Computed values

| formula | space group | functional | total magnetic moment per atom [Bohr magnetons per atom] |
|---|---|---|---|
| CrRe13B6 | No. 156 | PBE | 0.00 |